DFT results

A full inhibitor layer of methoxytrimethylsilane (bound by SiMe3(OMe) → SiC4H11O* + ½ H2) on clean ruthenium (0001) surface (1.57 nm² slab cell, inhibitor loading 2.5 molecules/nm²) was studied in r2SCAN+rVV10 (remark: a molecule has in effect broken), where its work function Φ equals 3.16 eV.
Ir grown pseudomorphically on Al(111) (1 ML coverage) was studied in r2SCAN+rVV10, where its work function Φ equals 4.99 eV, its nearest-neighbor distance from the first layer to substrate Al equals 2.47 Å, its magnitude of the topmost atomic layer's Hirshfeld magnetic moment per atom (spin only) equals 0.00 Bohr magnetons and its surface-layer d-band centre with respect to the Fermi level equals -2.01 eV.
an atomic carbon overlayer on ZrSi2(021) (Si termination, c < a < b) (simulation cell of 0.92 nm² in the surface plane) was studied in rev-vdW-DF2 (remark: the surface itself rearranges; lies above a mixture of thinner and denser layers in rev-vdW-DF2), where its work function of the adsorbate-covered surface at 6.6 per nm² equals 4.82 eV and its average net Bader charge on each adsorbate at 6.6 nm^-2 equals -2.17 e.
A free-standing [111] nanowire (d = 0.85 nm) of AlNi in Pm-3m (24 atoms/cell, cell formula Al12Ni12) was studied in RPBE on rescaled r2SCAN geometries (remark: this method missed its lab check on elements' work functions), where its work function equals 4.45 eV.
Within r2SCAN+rVV10, an inhibitor layer of thiophene (bound by thiophene → C4H4S*) on clean molybdenum (110) surface (1.54 nm² slab cell, inhibitor loading 0.7 molecules/nm²) is found to have a work function Φ of 4.36 eV.
single Ga atom on freestanding single-vacancy (SV) graphene, one C atom removed (landing site, 71 atoms in the sheet supercell) was studied in r2SCAN+rVV10, where its work function on the side with the atom equals 4.68 eV.
Al adatom on free-standing graphene with a hexavacancy (one six-membered ring missing) whose 6 rim atoms are replaced by N (landing site, 66 atoms in the sheet supercell) was studied in r2SCAN+rVV10, where its work function on the side with the atom equals 4.17 eV.
Within r2SCAN, an unsupported (110) film with a thickness of 0.44 nm, made of Au in Fm-3m (thickness of 3 atomic planes) (remark: this method missed its lab check on elements' work functions) is found to have a work function of 5.17 eV.